* substitutional Al on the Si site near the interface of nitrided SiO2 on 4H-SiC(11-20), 2.1 Å into the 4H-SiC from interface 1: HISS (remark: one site in one model; shallow levels aren't counted) stable charge state q at EF = EV (4H-SiC) 0.00 e, stable charge state at the CBM of 4H-SiC -1 e